compound, case, theory, remark, "optical (vertical) defect level for charge +1 → 0, referenced to the valence band edge of GaN [eV]", "structural relaxation energy after vertical charging, q = +1 to q = 0 [eV]", configuration-coordinate difference ΔQ between the +1 and 0 charge states [amu^½ Å]
Ga vacancy near the interface of SiO2 on the polar faces of GaN, "3.3 Å into the GaN from interface 1, the Ga face, (0001), of GaN against SiO2, at a site bonded to 4 N", HSE06 hybrid DFT, one site in one model; a metastable level; a broken-symmetry spin state; this method missed its lab check, 1.05, 0.53, 5.1